{"formula": "In-Ga-Zn oxide (amorphous, 3:1:2 metal atomic ratio)", "case": "O atom (bonded to 1 In and 3 Zn; 3.23 Å from the defect) at an O vacancy holding one H (charge -1; as H on metal; the missing O was bonded to 2 In and 2 Zn; nearest metals In at 1.3 Å, In at 1.7 Å, In at 2.8 Å, Zn at 3.8 Å and Ga at 3.8 Å)", "xc": "r²SCAN", "remark": "not checked against measurements; a learned potential made the glass; metals trap two of the electrons, and in HSE06 such forms are almost never as stable as charge +1; without the cell's charged background, about 0.2 eV higher per unit of positive charge; with the core hole its sign may differ", "initial-state ΔBE(O 1s) vs. the O mean in the defect-free film [eV]": 0.10, "initial-state O 1s core-level shift (CLS) from the same atom's binding energy in the pristine structure [eV]": -0.04}
{"formula": "diamond (carbon)", "case": "substitutional B impurity (BC)", "xc": "r2SCAN with HSE06 band edges", "remark": "this method missed its lab check", "most positive thermodynamically stable charge state [e]": 0.00, "lower limit of the stable charge states [e]": -1}
{"formula": "Cl-transfer step from adsorbed SiCl(CH3)2 to the Cu(111) surface, SiCl(CH3)2* → Si(CH3)2* + Cl*", "xc": "optB88-vdW//rev-vdW-DF2", "remark": "not checked against measurements", "reaction energy with each species adsorbed separately [eV]": 0.20}
{"formula": "α-beryllium oxide", "case": "As on the Be site (AsBe)", "xc": "DD-RSH-CAM", "remark": "the host's gap may be too wide", "(-1/-3) thermodynamic transition level above the valence band edge [eV]": 8.45, "(-1/-3) thermodynamic transition level below the conduction band edge [eV]": 3.22}
{"formula": "bilayer of α-In2Se3-type In2S3 (fourfold side up) on α-In2Se3-type In2S3 (fourfold side down) midway between AbBcA BcAaB and AbBcA CaBbC stacking", "case": "stacking order: bottom → top, anions: uppercase", "xc": "LDA", "remark": "not checked against measurements", "energy relative to AbBcA BcAaB stacking [meV per unit cell]": 26.42, "vertical separation between the closest atomic planes of neighboring layers [Å]": 2.919}
{"formula": "Si(100)-(2×1), with one Cl on each dimer atom", "case": "O atom (in O4Ru; bonded to Ru, and to 2 Si of the surface; O-Ru 2.17 Å, O-surface Si 1.67 to 1.68 Å; one of 2 alike) of reacted RuO4 (split into Ru (on Si) and 4 × O (on Si)), coverage 0.85 per nm²", "xc": "PBEsol ΔSCF on r2SCAN+rVV10 geometries", "remark": "its lab check passed, but had no case like this; other products may be lower", "O 1s core-level binding energy (CLBE, from the surface's pre-adsorption vacuum level, aligned to one measured peak) [eV]": 537.85}
{"formula": "hexagonal silicon carbide", "sg": "P63mc, no. 186", "case": "sodium interstitial at the 30-degree Si-core basal-plane Shockley partial, 4H polytype, Burgers vector 1/3⟨1-100⟩, line along ⟨11-20⟩, glide plane (0001), core structure: glide set, with its core atoms paired along the line, one defect per 12.3 Å of line", "xc": "HSE06 on r2SCAN geometries", "remark": "the same calculation in r2SCAN missed its lab check in Si", "Eb to the dislocation (q = +1, Eb > 0 attractive) [eV]": 2.61}
{"formula": "zinc-blende indium phosphide", "case": "complex of a H interstitial and Be on the In site (H_i–Be_In), charge 0, C3v symmetry, local vibrational mode: the 4th highest of 7 found about its light atoms, mostly of atoms other than the defect's H and Be", "xc": "r²SCAN", "remark": "further local modes may be missing; may lie within the host's longitudinal optical band", "kinetic energy fraction of the mode localised on the largest contributor of the 3 P neighbours at 2.17 Å from the defect Be": 0.13, "mode KE fraction on one P at 2.17 Å from defect Be (2nd highest of 3 values)": 0.13, "fraction of the mode's kinetic energy on a P atom 2.17 Å from the defect's Be atom (3rd largest fraction among 3 such atoms)": 0.12, "largest single-atom fractional contribution to the kinetic energy of the mode among 3 nearby phosphorus atoms": 0.08, "fraction of the mode's kinetic energy on a nearby P atom (2nd largest contribution among 3 such atoms)": 0.07, "normalised kinetic energy distribution (KED) weight of the P atom contributing 3rd most to the mode out of 3 nearby": 0.06}
{"formula": "α-cristobalite SiO2(101) surface with 4.9 single silanol groups per nm²", "case": "Ge atom (in F3Ge; bonded to 3 F, and to O of the surface) of reacted GeF4 (split into F3GeHO (with OH from the slab, with no bond to the surface) and F (on Si)), adsorbed at a surface density of 0.61 × 10¹⁴ per cm²", "xc": "r2SCAN ΔSCF on r2SCAN+rVV10 geometries", "remark": "not checked against measurements; a 3p hole stands in for the 3d one; other products may be lower", "ΔBE(Ge 3d5/2) vs. gas-phase GeF4 (reference Ge bonded to 4 F) [eV]": -1.84, "initial-state Ge 3d5/2 chemical shift referenced to Ge bonded to 4 F atoms in the free GeF4 molecule [eV]": -0.94, "final-state effect on the Ge 3d5/2 core-electron binding energy shift from Ge bonded to 4 F in gaseous GeF4 [eV]": -0.90}
{"formula": "gaseous TaOF2", "case": "name: difluorooxotantalum", "xc": "ωB97M-V without VV10//ωB97X-D3(BJ)", "dipole moment [D]": 2.07}
{"formula": "Mo solute at the fcc Rh Σ5 (001) twist grain boundary", "case": "substitutional at the most compressed Rh site, one solute per 0.72 nm²", "xc": "r²SCAN", "remark": "this method missed its lab check", "E_seg vs. substitutional solute in bulk Rh (E_seg < 0: segregation favored) [eV]": 0.05}
{"formula": "one Hf atom on free-standing monolayer 1H-MoS2 with two neighbouring S vacancies in the upper face", "case": "at the transition state for passing through", "xc": "r2SCAN+rVV10", "height above the mid-plane of the sheet [Å]": 0.40, "q_Bader(Hf) [e]": 1.39, "Hirshfeld moment on Hf [Bohr magnetons]": 0.00, "net spin moment [Bohr magnetons]": 0, "shortest Hf–S distance d_min [Å]": 2.45, "shortest Hf–Mo distance d_min [Å]": 2.51}
{"formula": "V_O near the a-SiO2/a-InGaZnO4 interface, model 2", "case": "with the Fermi level at the a-InGaZnO4 VBM and O2 molecules as reference state, 1.8 Å into a-SiO2 from interface 2, bonds to 1 indium and 1 silicon", "xc": "HSE", "remark": "one site in one model; not converged with the cell's size; not checked against measurements", "ΔHf (q = +2) [eV]": -1.17}
{"formula": "SiCl3CH2CHCH2(ads) → CH2CHCH2(ads) + SiCl3(ads) on mixed-terminated (Ni/Si) NiSi(111)", "xc": "RPBE//rev-vdW-DF2", "remark": "not checked against measurements", "reaction energy with each species adsorbed separately [eV]": -0.85}
{"formula": "regular Ge-O bond near the interface of GeO2 on Ge(001)", "case": "1.4 Å into the amorphous GeO2 from interface 1, total charge 0, reaction: Ge-O + HF → Ge-F + H-O", "xc": "HSE", "remark": "one path at one site in one model; may include a change elsewhere in the stack; the reactants have a lower arrangement; not checked against measurements", "activation energy of the forward reaction [eV]": 0.59, "energy difference between final and initial states, E_f − Ei [eV]": -0.04}
{"formula": "bare W(110)", "case": "bis(ethylcyclopentadienyl)ruthenium adsorbed on a full inhibitor layer of trimethoxy(propyl)silane (bound by Si(nPr)(OMe)3 → SiC5H13O2* + CH2O* + ½ H2; 2.0 per nm²), 1.48 nm² cell, gas at 10 Pa", "xc": "transition-state theory on optB88-vdW//r2SCAN+rVV10", "remark": "not checked against measurements; with estimated vibrations", "log10 θ_mol,eq (fractional, non-reactive) at 250 °C": -2.7}
{"formula": "vacancy-compensated Ca-substituted B1-Al0.67Sc0.33N (dopant cation fraction 18.8%, 6.25% of N sites empty)", "case": "unstressed, disorder represented by a single Al23Sc16Ca9N45 quasirandom cell", "xc": "HSE06 on r2SCAN+rVV10 geometries", "remark": "this method missed its lab check", "theoretical band-gap energy (counting any defect levels) [eV]": 1.78}
{"formula": "cubic InIrLi2", "sg": "F-43m, no. 216", "xc": "GGA-PBEsol", "unit-cell parameter a [Å]": 6.2321}
{"formula": "the gas-phase dissociative electron attachment e⁻ + Zr(NH2)3(NMe2) → Zr(NH2)3⁻ + NMe2", "xc": "r2SCAN-D4//ωB97X-D3(BJ)", "remark": "not checked against measurements", "thermochemical reaction threshold ΔE(0 K) [eV]": 3.49}
{"formula": "amorphous HfO2 bearing 6.7 OH groups per square nanometer", "case": "F atom (bonded to W, and to Hf of the surface) of intact adsorbed WF6, adsorbed at a surface density of 0.84 × 10¹⁴ per cm²", "xc": "r2SCAN ΔSCF on r2SCAN+rVV10 geometries", "remark": "not checked against measurements; one small patch, and a learned potential made the glass; partly dissociated, with a bond stretched by over 18%; a bond of the surface opens", "ΔBE(F 1s) vs. F bonded to W in WF6(g) [eV]": -4.01, "F 1s initial-state shift vs. W-bound F in WF6(g) [eV]": -2.73, "final-state contribution to the F 1s core-level shift relative to F bonded to W in gas-phase WF6 [eV]": -1.28}
{"formula": "F_Se point defect in 1L Janus WSSe (2H), free-standing", "xc": "HSE", "remark": "such values missed their lab check", "(+1/0) thermodynamic transition level above the valence band edge [eV]": 0.99, "(+1/0) thermodynamic transition level below the conduction band edge [eV]": 1.25, "(+1/0) charge transition level relative to the vacuum level [eV]": -4.83, "(0/-1) thermodynamic transition level above the valence band edge [eV]": 2.10, "(0/-1) thermodynamic transition level below the conduction band edge [eV]": 0.14, "(0/-1) charge transition level relative to the vacuum level [eV]": -3.72}
{"formula": "(Ca, Hf)-codoped w-Al0.67Sc0.33N with Ca on 2.08% and Hf on 2.08% of cation sites", "case": "stress-free, Al30Sc16HfCaN48 SQS supercell, one configuration, monodomain", "xc": "HSE", "remark": "not checked against measurements", "e33 [C/m²]": 2.58, "e31 [C/m²]": -0.70, "e15 [C/m²]": -0.24, "effective thin-film piezoelectric coefficient e31,f [C/m²]": -2.44}
{"formula": "organosilicate glass (SiCOH) with CH3/Si = 1/3 (Si30C10O55H30 model)", "case": "reaction Si-O + NH3 → Si-NH2 + H-O of one molecule with one Si-O bond, minimum encountered when sampling such bonds", "xc": "rev-vdW-DF2 on r2SCAN+rVV10 geometries", "remark": "barely checked against measurements; the glass is a bond-switching model; probably about 0.2 eV too low, to judge by coupled cluster on molecules", "saddle-point energy (isolated molecule + pristine glass taken as zero) [eV]": 0.56}
{"formula": "B1 magnesium oxide", "case": "Mn on the Mg site (MnMg), defect charge +2, spin moment 3 μB, concentration 1·10²⁰ cm⁻³, RTA solution at T = 300 K, neglecting scattering by free electrons and holes", "xc": "r2SCAN + T-matrix and Boltzmann transport", "remark": "this method missed its lab check on dopants that give free carriers; the defect's scattering is probably a little low; leaves out scattering by the defect's spin or reorientation", "frequency below which phonons contribute 50% of κL [THz]": 5.7, "phonon mean free path (MFP) at which cumulative κ reaches 50% of the total [nm]": 35}
{"formula": "β-Ga2O3", "sg": "C2/m", "case": "vacancy of O next to interstitial H, on the O site with 3 Ga neighbours at a mean 1.91 Å, net spin 1 μB at charge +2 and 0 μB at charge +1, in a metastable form at charge +2", "xc": "HSE", "remark": "one charge is never the lowest (negative U); the pair isn't bound at some charges; such values missed their lab check", "ħω_eff, charge state q = +2, along the +2/+1 configuration coordinate [meV]": 35, "relaxation energy in charge state +1, from the equilibrium geometry of charge state +2 [eV]": 1.45, "HR factor, q = +1, starting at the q = +2 geometry": 34, "ħω_eff, charge state q = +1, along the +2/+1 configuration coordinate [meV]": 38, "luminescence band width at 0 K for capture of an electron by the defect with charge +2 [eV]": 0.68}
{"formula": "isolated slab with 2 metal-atom layers built from bulk non-polar Pbcn ZrO2 in the (100) orientation", "case": "indices defined for lattice constants 5.0, 5.6, 5.2 Å, nothing adsorbed", "xc": "r2SCAN+rVV10", "remark": "not checked against measurements", "energy of the parent bulk crystal relative to the bulk monoclinic (P21/c) phase [meV per cation]": 142.5}
{"formula": "reaction Ir(cyclo[C(CHCH3)CHCHCHCH])* → Ir* + cyclo[C(CHCH3)CHCHCHCH]* on Si-terminated IrSi(011) (axes b < a < c)", "xc": "harmonic transition-state theory on r2SCAN+rVV10//rev-vdW-DF2", "remark": "the same calculation in rev-vdW-DF2 missed its lab check on barriers; the saddle is mainly another motion than the bond's breaking", "log10 kf(200 °C) in s⁻¹": -7.8, "log10 kf(300 °C) in s⁻¹": -4.1, "log10 kf(400 °C) in s⁻¹": -1.6, "log10 kb (s⁻¹ per site, unit coverages) at 300 °C": 10.7}
{"formula": "beta1-ZnNi", "sg": "P4/mmm, no. 123", "case": "crystal structure from r2SCAN", "xc": "HSE06 + Boltzmann transport with a constant relaxation time", "remark": "the same calculation in r2SCAN missed its lab check on Hall coefficients for a constant mean free path; so anisotropic that a polycrystal's value can lie far from the mean", "ordinary low-field Hall coefficient RH for B ∥ a at 295 K (negative for electrons) [×10⁻¹⁰ m³/C]": -0.220, "low-field ordinary Hall coefficient RH at 295 K for B ∥ c [×10⁻¹⁰ m³/C]": 1.37, "ordinary Hall coefficient R0 in the weak-field limit at 295 K, averaged over directions (negative for electron-like carriers) [×10⁻¹⁰ m³/C]": 0.311}
{"formula": "isolated neutral Se–Nb diatomic system", "case": "state: lowest found, energy reference: free atoms", "xc": "scalar-relativistic Hartree-Fock", "remark": "not checked against measurements", "V(r = 0.3 Å) [eV]": 8814.5, "V(r = 0.35 Å) [eV]": 5916.8, "V(r = 0.4 Å) [eV]": 4103.9, "V(r = 0.45 Å) [eV]": 2969.9, "V(r = 0.5 Å) [eV]": 2184.5, "V(r = 0.6 Å) [eV]": 1156.3}
{"formula": "H/Si(001)-(2×1)", "case": "reaction PH3(g) + H* → PH2* + H2(g) (exchange with a surface group; the two bonds swap partners) at a surface Ge atom next to Ge, 2.36 nm² slab cell", "xc": "transition-state theory on ωB97M-V//r2SCAN+rVV10", "remark": "not checked against measurements", "log10(rate/s⁻¹) per free site from the gas at 1 Torr, 400 °C": -14.3, "log10(rate/s⁻¹) per free site from the gas at 1 Torr, 600 °C": -10.2, "log10(rate/s⁻¹) per free site from the gas at 1 Torr, 800 °C": -7.7, "log10(rate/s⁻¹) per free site from the gas at 1 Torr, 1000 °C": -5.8, "lg(k/s⁻¹), adsorbed state → TS, at 400 °C": -6.7, "lg(k/s⁻¹), adsorbed state → TS, at 600 °C": -2.4}
{"formula": "amorphous gallium zinc oxide with an atomic Ga:Zn ratio of 5:1", "case": "Ga atom (bonded to 5 O at 1.84 to 2.04 Å), melt-quench model no. 2, without defects", "xc": "r²SCAN", "remark": "such values missed their lab check; a learned potential made the glass; the sign means little, as η is near 1", "⁷¹Ga NMR quadrupolar coupling parameter C_Q [MHz]": -8.5, "asymmetry ηQ of the quadrupole coupling tensor": 0.90}
{"formula": "α-Al2O3 (0001) (hydroxylated, bridging OH: 15.3 nm⁻²)", "case": "surface O atom (bonded to 2 Al, and to Mg of the adsorbate; level with the adsorbate-free surface's top heavy atom) beside the adsorbed product of the step O-H* + MgCp2 → O-Mg(C5H5)* + CpH, adsorbed at a surface density of 0.73 × 10¹⁴ per cm²", "xc": "r2SCAN ΔSCF on r2SCAN+rVV10 geometries", "remark": "its lab check passed, but had no case like this; the product may have lower forms", "O 1s core-level binding energy (CLBE, from the surface's pre-adsorption vacuum level, aligned to one measured peak) [eV]": 533.03, "ΔEB(O 1s) relative to the substrate line [eV]": -1.21, "O 1s CLS in the initial-state approximation, relative to the substrate peak [eV]": -1.54, "final-state (screening) contribution to the O 1s binding energy shift from the substrate line [eV]": 0.33}